Calculated properties

[DD-PBE0] V_O defect in amorphous In-Ga-Zn oxide, In/Ga/Zn = 2/1/1, mean over sites, Fermi level at the conduction band minimum, against ½O2 (remark: a learned potential made the glass; not checked against measurements): E_f (q = +2) = 3.70 eV
[RPBE ΔSCF on r2SCAN+rVV10 geometries] Mo(110)-(2×1) with 0.5 ML of O in threefold hollow sites, Si atom (in Cl3Si; bonded to 3 Cl, and to O of the surface) of reacted SiCl4 (split into Cl3Si (on O) and Cl (on Mo)), coverage 0.89 per nm² (remark: not checked against measurements; other products may be lower): Si 2p3/2 binding energy shift relative to Si bonded to 4 Cl in gas-phase SiCl4, with the work function of the adsorbate-free surface added = -1.82 eV
[LDA] perovskite CaTiO3:Y,Al (3 Y_Ca + 3 Al_Ti per 8 f.u.), one quasi-random cell, stress-free, space group P1, pseudocubic axes a ≤ b ≤ c (remark: not checked against measurements; the perovskite cell's tilts and polarity may come from its cation order): average bond angle at anions shared by neighboring octahedra = 152.4 degrees, largest departure of a unit-cell angle from 90° = 1.5 degrees
[PBEsol] H on O's site in a stack of monoclinic HfO2(001) between TaN(001) electrodes, 2.3 Å from the electrode's outer plane at interface 1, at a site bonded to 2 Hf + 1 Ta, 7.5×10¹³ per cm² (remark: one site in one model; the defect moves or rebonds away from this site): electrons donated by the defect to the electrode (Bader) = 0.67, QTAIM atomic charge of H = -0.55 e
[HSE06 on r2SCAN geometries] amorphous InGaZnO4, O atom (bonded to 2 Ga and 1 Zn; 2.86 Å from the defect) at an O vacancy holding one H (charge +1; as H on metal; the missing O was bonded to 1 In, 1 Ga and 1 Zn; nearest metals Ga at 1.8 Å, Zn at 2.1 Å, In at 2.4 Å, Zn at 3.0 Å and Ga at 3.5 Å) (remark: such values missed their lab check; a learned potential made the glass; includes a lasting rearrangement of the glass): ¹⁷O quadrupole coupling constant (C_Q) = 4.91 MHz
[LC-ωPBE-D3(BJ)/SMD//B3LYP-D4 with no outer waters] aqueous conversion of [Zr(NH2O)(OH)(H2O)5]²⁺ (distorted dodecahedral, singlet, ligand bound by 1 O on N and 1 amine N) to [Zr(NH2OH)(OH)2(H2O)4]²⁺ (pentagonal bipyramidal, singlet, ligand bound by 1 O on N, protonated at amine N), balanced by liquid water; ligand, in any protonation state: hydroxylamine (remark: not checked against measurements): change in standard Gibbs free energy at 25 °C = 3.5 kJ mol⁻¹
[RPBE on r2SCAN geometries] hexagonal TaSi2 (tantalum disilicide) (P6_222, No. 180), Zn atom occupying a Ta lattice site (Zn_Ta) (remark: not checked against measurements): dissolution energy of Zn with elemental bulk Zn and Ta as reference states = 3.51 eV
[r2SCAN (VASP)] Si (Fd-3m), Ga on Si's site at the extrinsic stacking fault on (111), charge 0, with its carrier, as in a heavily doped crystal, relative to its site in the bulk (remark: not checked against measurements): site energy ΔE in a cubic (ABC) stacking environment, 1.2 Å from the central plane of the planar defect = -0.070 eV, site energy at 2.0 Å from the fault center (hexagonal stacking) = -0.086 eV, site energy at 4.3 Å from the fault center (hexagonal stacking) = -0.078 eV, site energy ΔE in a cubic (ABC) stacking environment, 5.1 Å from the central plane of the planar defect = -0.056 eV, site energy ΔE in a cubic (ABC) stacking environment, 13.8 Å from the central plane of the planar defect = 0.000 eV
[PBE0-D3(BJ)] gas-phase reaction InH3 + H2O → InH2(OH) + H2 (remark: not checked against measurements; the barrier from the reactants' complex may be much higher): enthalpy of activation at 298 K (one step, relative to separated reactants) = 42.2 kJ mol⁻¹, ΔS‡ (298 K, 1 bar), one step, relative to separated reactants = -126 J/(mol K)
[DD-PBE0 on HSE06 geometries] 4H-carborundum, Co in an interstitial position (Co_i), 4H polytype, charge +1, spin 1, about C3v symmetry, nucleus: Si with 4 C at 1.81 to 1.98 Å and 1 Co at 2.12 Å, 2.12 Å from the atom with the most spin, mean of 3 alike (remark: the isotropic part lacks core polarization): Si-29 contact hyperfine constant = 4.56 MHz, axial component b of the ²⁹Si hyperfine tensor (A∥ = a + 2b) = 0.82 MHz
[transition-state theory on optB88-vdW//r2SCAN+rVV10] clean W(110), reaction MoF6 → MoF5* + F* at a full inhibitor layer of aniline (bound by aniline → C6H6N* + ½ H2; 2.0 per nm²), 1.48 nm² cell, gas at 10 Pa (remark: not checked against measurements; an unconfirmed saddle; with estimated vibrations): kB T² d ln k/dT for the reaction from the adsorbed state at 400 °C = 0.37 eV, log10 of the forward rate constant from the adsorbed state (s⁻¹) at 400 °C = 10.5, log10 of the reaction probability per surface collision at 400 °C = 0.0
[RPBE ΔSCF on r2SCAN+rVV10 geometries] clean (001)-oriented C54 TiSi2 surface, surface Ti atom (bonded to 8 Si, and to F of the adsorbate; 0.1 Å above the adsorbate-free surface's top heavy atom) beside reacted WF6 (split into F4W (on Si and Ti), F (on Si and Ti) and F (on Ti)), coverage 0.64 per nm² (remark: its lab check passed, but had no case like this; the thin slab distorts; the surface is metastable, as it has a lower form; other products may be lower): Ti 2p3/2 relative binding energy (substrate line set to zero) = 0.74 eV
[rev-vdW-DF2 on r2SCAN+rVV10 geometries] amorphous-phase Si3N4, one H2 molecule (remark: not checked against measurements; a learned potential made the glass; for the intact gas, which may also react with the glass; in some cells the gas reacts beyond the saddle): 5-cell median of the bottleneck energy on the easiest permeation path through the glass, relative to the permeant in vacuum = 2.72 eV, median diffusion activation energy ED (5 cells, maximum along the most favourable pathway through the glass, measured from the most stable site) = 2.67 eV
[LDA] Al/F co-substituted rutile TiO2 (1 Ti-site Al and 1 O-site F per 8 f.u.), lowest arrangement found, (110) film clamped to the lattice of MoO2, space group P1, the ideal rutile cell's axes a ≤ b (remark: the same calculation in r2SCAN+rVV10 missed its lab check; the cell is polar, so this may be a frozen ferroelectric's response; r2SCAN+rVV10 missed a lab check of how strain shifts anatase's soft mode; undoped rutile TiO2 comes out much too soft): soft TO mode frequency for E ∥ a = 122 cm⁻¹, soft-mode frequency ωs in the b direction = 115 cm⁻¹, soft-mode wavenumber along c = 134 cm⁻¹, fraction of the a-axis ionic permittivity due to the soft mode = 0.15, Δε_soft/ε_ion along b = 0.21, fractional soft-mode contribution to ε_ion along c = 0.44
[ωB97M(2)//PBE0-D3(BJ)] gas-phase reaction SiH3(StBu) → SiH3 + StBu (remark: not checked against measurements): bond strength as the dissociation enthalpy at T = 298 K = 355.8 kJ mol⁻¹
[r2SCAN on r2SCAN+rVV10 geometries] hydrogenated silicon nitride glass (SiN:H, H atomic fraction 20%) represented by Si44N62H26, reaction Si-H + HF → Si-F + H2 of one molecule with one Si-H bond, lowest found in a search over such bonds (remark: barely checked against measurements; the glass is a bond-switching model; probably about 0.2 eV too low, to judge by coupled cluster on molecules): saddle-point energy (isolated molecule + pristine glass taken as zero) = 0.57 eV
[RPBE//rev-vdW-DF2] skutterudite IrP3 (Im-3) (remark: not checked against measurements): harmonic Gibbs free energy of formation at 200 °C from solid Ir and black phosphorus = -0.630 eV atom⁻¹, harmonic Gibbs free energy of formation at 300 °C from solid Ir and black phosphorus = -0.623 eV atom⁻¹, harmonic Gibbs free energy of formation at 400 °C from solid Ir and black phosphorus = -0.615 eV atom⁻¹
[r2SCAN ΔSCF on r2SCAN+rVV10 geometries] clean Ir(111), C atom (bonded to 2 H and 2 C; C-C 1.51 to 1.52 Å) of intact adsorbed BuSH, coverage 0.98 per nm² (remark: its lab check passed, but had no case like this): C 1s core-level binding energy (CLBE, Fermi-level reference, aligned to one measured peak) = 284.30 eV
[r2SCAN] tetragonal ordered Ge0.25Si0.75 (P-4m2, No. 115), Re atom occupying a Si lattice site (Re_Si), an ordered alloy, on the 1c site with 4 Si neighbours at a mean 2.36 Å (remark: the spin is unsure): number of unpaired electrons per defect of charge 0 = 1, number of unpaired electrons per defect of charge -1 = 0.0, local magnetic moment on the Re atom in charge state 0, within its PAW sphere = 0.76 μ_B
[transition-state theory on HSE06-D3(BJ)//r2SCAN+rVV10] amorphous SiO2 with 4.1 OH/nm², reaction [C4H9O3P]H* + Ru(EtCp)(dmpd) → [C4H9O3P]Ru(EtCp)* + Hdmpd (Ru(EtCp)(dmpd) = (2,4-dimethylpentadienyl)(ethylcyclopentadienyl)ruthenium) at a full inhibitor layer of butylphosphonic acid (bound by BuPO3H2 + OH* → PC4H10O3* + H2O; 3.4 per nm²), less one molecule per cell,, 1.45 nm² cell, gas at 10 Pa (remark: not checked against measurements; from a constrained structure, not a true saddle; one patch of a glass that a learned potential made; the slab has a lower form; with estimated vibrations): kB T² d ln k/dT for the reaction from the adsorbed state at 250 °C = 1.09 eV, log10 of the forward rate constant from the adsorbed state (s⁻¹) at 250 °C = 2.9, log10(k_rev/s⁻¹) at 250 °C = 3.1, log10 of the reaction probability per surface collision at 250 °C = -7.6
[B2GP-PLYP-D3(BJ)//ωB97X-D3(BJ)] gaseous MoBr2(CO), name: dibromo(carbonyl)molybdenum (remark: the singlet is spin-contaminated, so the true gap may differ much): E(singlet) − E(quintet) = 0.20 eV
[rev-vdW-DF2] the reaction CH3C(C)CH* → CH3CC* + CH* on Al/Co-terminated CoAl(110) (remark: this method missed its lab check): activation energy (Ea) relative to the adsorbed reactant state = 0.66 eV
[r2SCAN+rVV10] wurtzite-structure Al0.75Sc0.25N with 8.33% of its cation sites occupied by Y, (0001) film at +2% biaxial strain, one quasi-random Al32Sc12Y4N48 cell (remark: this method missed its lab check): high-frequency relative permittivity ε∞ perpendicular to c = 5.07, electronic contribution-only relative permittivity ε∞,33, 3 ∥ c = 5.29
[harmonic transition-state theory on optB88-vdW//rev-vdW-DF2] N2* → 2 N* on Ru(0001) (remark: the same calculation in rev-vdW-DF2 missed its lab check on barriers): base-10 logarithm of the forward reaction rate constant in s⁻¹ at 200 °C = -3.5, base-10 logarithm of the forward reaction rate constant in s⁻¹ at 300 °C = -0.8, base-10 logarithm of the forward reaction rate constant in s⁻¹ at 400 °C = 1.1, log10 of the site-normalized backward rate constant in s⁻¹ at unit coverages, 300 °C = -13.3, log10 of the reaction probability per incident gas molecule at 300 °C = -10.1